* YCu₂ on top of Si(111): r²SCAN interfacial energy -0.08 J/m2
* a-HfO₂–Ru₃Mn interface: r²SCAN (remark: a learned potential made the glass; this method failed a lab check: effective work function on HfO₂) metal gate effective work function 4.254 eV
* ZrSi(010) [Cmcm] on top of Ga₂O₃(10-11) [R-3c]: r2SCAN+rVV10 closest atomic contact across the interface 1.71 angstrom, interface dipole -0.30 eV
* Ni3Ge on α-Ga2O3(0001): r2SCAN with HSE06 band edges (remark: this method failed its lab check) electron injection barrier 0.37 eV, hole injection barrier 4.26 eV
* R-3c NaNO3(10-11) on Pcca BiGaO3(001): r2SCAN+rVV10 W_sep 0.54 J/m2, closest atomic contact across the interface 2.15 angstrom, interface dipole -1.22 eV
* HfSiO₄(110) [I4₁/amd] on top of Ti(10-10) [P6₃/mmc]: r2SCAN+rVV10 (remark: an idealized interface; this method failed its lab check) relaxed-ion inverse interface capacitance -0.7 m²/F, relaxed-ion EOT penalty -0.3 angstrom
* F-43m GaAs(110) on Fd-3m Si(110), fit 3: HSE06 (remark: this method missed its lab check) Ev(GaAs) - Ev(Si) 0.01 eV, Ec(GaAs) - Ec(Si) 0.22 eV; vs expt.: the interface of Si with GaAs: valence band offset = 0.05 eV (in size, photoemission), conduction band offset = 0.19 eV (in size, (110) face, amorphous Si on GaAs(110), photoemission)
* crystalline Re3Ta on amorphous Al2O3 with 4.5 O/nm² between them: r²SCAN (remark: a learned potential made the glass) work function of the separated electrode 5.099 eV, unrelaxed work of separation 2.144 J/m2
* Cr₃Si on top of Si(110), with interfacial Er: r2SCAN with HSE06 band edges (remark: this method failed its lab check; 4f levels left out) electron injection barrier 0.23 eV, hole injection barrier 0.89 eV
* Cr₃Si on top of GaAs(100): r2SCAN with HSE06 band edges (remark: this method failed a lab check: a barrier's change between two contacts on one III–V crystal; this method failed a lab check: a barrier's change between two nitrides or other such compounds on Si or Ge) electron injection barrier 0.52 eV, hole injection barrier 0.71 eV
* a-HfSiO₄–CdIr interface: r2SCAN with HSE06 band edges (remark: a learned potential made the glass; doubtful) hole injection barrier 4.575 eV
* HfGe₂(010) [Cmcm] on top of GaSb(100) [F-43m]: r2SCAN+rVV10 (remark: this method failed a lab check: work of separation) W_sep 1.57 J/m2
* Al0.9375Ga0.0625As/Zn0.625Cd0.375S0.5625Se0.4375 on GaAs(110): HSE06+SOC Ev(Al₀.₉₃₇₅Ga₀.₀₆₂₅As) - Ev(Zn₀.₆₂₅Cd₀.₃₇₅S₀.₅₆₂₅Se₀.₄₃₇₅) 0.793 eV, calculated energy gap of Al₀.₉₃₇₅Ga₀.₀₆₂₅As 1.964 eV, calculated energy gap of Zn₀.₆₂₅Cd₀.₃₇₅S₀.₅₆₂₅Se₀.₄₃₇₅ 2.267 eV
* PbZrO₃(001) [Pbam] contacted by Fe₃Si(110) [Fm-3m]: r2SCAN+rVV10 with HSE06 band edges (remark: this method failed a lab check: a barrier's change between two metals on one substrate) electron injection barrier 0.86 eV, hole injection barrier 2.68 eV
* Ir on top of CdS(0001): r²SCAN interfacial energy 1.46 J/m2
* P-6m2 MoP(10-11) on Ibam Ti6Ge5(010): r2SCAN+rVV10 W_sep 3.52 J/m2, closest atomic contact across the interface 2.35 angstrom, Φ(MoP) − Φ(Ti₆Ge₅) 0.62 eV
* ErPt₂ on top of 6H-SiC(000-1): r²SCAN interfacial energy 1.06 J/m2
* Fe(110) on LaScO3(100) (orthorhombic perovskite structure): r2SCAN+rVV10 with HSE06 band edges electron injection barrier 1.70 eV
* β-Al0.75Ga1.25O3/β-Al0.5Ga1.5O3 on β-Ga2O3(010): a dielectric-dependent hybrid+SOC (remark: this method failed a lab check: barrier for holes) Ev(β-Al₀.₇₅Ga₁.₂₅O₃) - Ev(β-Al₀.₅Ga₁.₅O₃) -0.062 eV
* C2/m TaAs2(20-1) on P-4m2 Ga2AsP(100) [zincblende (110)]: r2SCAN+rVV10 (remark: this method failed a lab check: work of separation) W_sep 0.93 J/m2
* F-43m AlSb(110) on F-43m CuI(110): r2SCAN+rVV10 with HSE06 band edges (remark: not checked against measurements) Ev(AlSb) - Ev(CuI) 0.76 eV, Ec(AlSb) - Ec(CuI) -0.24 eV
* 4H-SiC channel with an a-Zn₀.₉Hf₀.₁O₁.₁ dielectric: r²SCAN (remark: a learned potential made the glass) density ρ of the insulating film 5.945 g cm⁻³, ε_inf (insulator) 4.163
* junction between Cd₀.₉₃₇₅Mg₀.₀₆₂₅S and InAs₀.₁₈₇₅P₀.₈₁₂₅, coherently strained to (110)-oriented InP: HSE06+SOC Ev(Cd₀.₉₃₇₅Mg₀.₀₆₂₅S) - Ev(InAs₀.₁₈₇₅P₀.₈₁₂₅) -1.106 eV, calculated energy gap of Cd₀.₉₃₇₅Mg₀.₀₆₂₅S 2.189 eV, calculated energy gap of InAs₀.₁₈₇₅P₀.₈₁₂₅ 1.180 eV
* Sr₂B₂O₅(001) [P2₁/c]/Sc₂Se₃(001) [Fddd] heterojunction: r2SCAN+rVV10 with HSE06 band edges Ev(Sr₂B₂O₅) - Ev(Sc₂Se₃) -3.25 eV, Ec(Sr₂B₂O₅) - Ec(Sc₂Se₃) 1.67 eV
* crystalline Pt on amorphous HfSiO4 with 7 O/nm² between them: r²SCAN (remark: a learned potential made the glass) work function of the separated electrode 6.494 eV, unrelaxed work of separation 1.006 J/m2
* Au on top of InAlAs₂(001): r²SCAN interfacial energy 0.42 J/m2
* Y(0001) on a ruthenium diboride-type OsB₂(110) substrate: r2SCAN+rVV10 (remark: this method failed its lab check) W_sep 4.02 J/m2, work of adhesion (limited to the metal's work of cohesion) 2.42 J/m2, contact angle 0 degrees
* Cmcm MgTi2O5(001) on Ima2 Ca2Al2O5(010): r2SCAN+rVV10 W_sep 2.18 J/m2, closest atomic contact across the interface 1.79 angstrom, interface dipole -0.01 eV
* P42/mnm MgTa2O6(101) on Fm-3m K2SnCl6(100): r2SCAN+rVV10 W_sep 0.27 J/m2, closest atomic contact across the interface 2.44 angstrom, interface dipole 0.57 eV
* HfZrO₄(101) [P-1] on top of Pt(100) [Fm-3m]: r2SCAN+rVV10 (remark: this method missed its lab check) film material's bulk static relative permittivity normal to the interface 17.3, ion-clamped dielectric constant of the film's bulk crystal perpendicular to the film plane 4.57
* P4/mbm Mo3B2(110) on R-3m RbTbSe2(10-14): r2SCAN+rVV10 with HSE06 band edges (remark: this method failed a lab check: a barrier's change between two metals on one substrate; 4f levels left out) electron injection barrier 0.52 eV, hole injection barrier 2.02 eV
* CuAlTe₂(110) [I-42d]/BiInO₃(010) [Pna2₁] heterojunction: r2SCAN+rVV10 with HSE06 band edges Ev(CuAlTe₂) - Ev(BiInO₃) 2.00 eV